Task: estimate the r2SCAN result for the (101) YRu₄B₄ surface (I4₁/acd, tetragonal) (top layer B, then Ru, Ru and B and, on the other side, top layer YB, then B).
Answer: avg. surface energy γ_s 2.48 J m-2 and directionally averaged mean tensile surface stress f 2.0 N/m

Q: What does r2SCAN give for the (20-1) surface of FeGe2 (C2/m) (ending in Ge over Ge and Fe)?
A: The outward relaxation of surface Ge atoms relative to the slab center is -0.10 Å.

Task: estimate the r²SCAN+U result for the (01-12) NiGeO₃ surface (R-3, rhombohedral) (top layer O, then O and NiGe).
Answer: calculated E_g(surface) 3.12 eV

Q: What does HSE06 give for the (100) Cu₂Mg(PO₄)₂ surface (P1, triclinic) (top layer a half layer of Cu, then O, O and Cu, from the bulk band edges)?
A: The ionisation energy is 7.89 eV.

Task: estimate the r2SCAN result for the (11-20) BaIr₂In₉ surface (P6/mmm, hexagonal) (top layer a half layer of In, then 2 In and BaIr₂In₃).
Answer: specific surface energy 0.86 J m-2

Q: What does r²SCAN with HSE06 band edges give for an O-site vacancy in SrMgP₃O₂N₅ (P2₁/c, monoclinic) (4e (0.28, 0.55, 0.45)) (remark: further charges may be stable)?
A: The zero-phonon line (ZPL) for electron capture at q = +1 is 4.20 eV, the relaxation energy for electron capture in charge state +1 is 1.31 eV, the mean energy of the phonons coupled to electron capture by a center of charge +1 is 85 meV, the lower-bound estimate of the Huang–Rhys parameter S for electron trapping in charge state +1 is 15.5, the classical CC-diagram barrier to nonradiative electron trapping by a defect of charge +1 is 1.59 eV and the peak emission energy E_em for electron capture at charge +1 (if radiative) is 2.89 eV.

Task: estimate the r2SCAN result for a pair made of a substitutional Ga atom and a H interstitial in diamond-cubic Ge.
Answer: binding energy of the complex ((Ga_Ge–Hᵢ)× formed from Ga_Ge′ + Hᵢ•, positive if bound) 0.66 eV

Q: What does HSE06 give for Na2S·5H2O (Cmcm)?
A: The calculated monolayer energy gap is 3.21 eV.

Q: What does r2SCAN give for the (100) Ba₂ReO₅ surface (Pnma, orthorhombic) (top layer BaO₂ (out of BaReO₂), then O, Re (out of BaReO₂) and BaO)?
A: The work function is 2.31 eV.

Task: estimate the r2SCAN result for a neutral Ir-site vacancy in Ba₂IrO₅ (Pnma, orthorhombic) (Ir-rich limit).
Answer: unrelaxed formation energy E_f 10.68 eV and change in net magnetisation 1 μ_B

Task: estimate the r²SCAN with HSE06 band edges result for a P-for-C substitution in Al₅C₃N (P6₃mc, hexagonal) (Wyckoff position 2a at (0, 0, 0.35), chemical potentials most favourable to the defect).
Answer: E_f(q = +1, E_F = E_VBM) 0.86 eV, E_f(q = 0, E_F = E_VBM) 2.48 eV and E_f(q = -1, E_F = E_VBM) 4.57 eV

Task: estimate the r²SCAN with HSE06 band edges result for interstitial H in GaAlF6 (R-3).
Answer: free-to-bound emission linewidth at 300 K (hole capture in charge state -1) 1.18 eV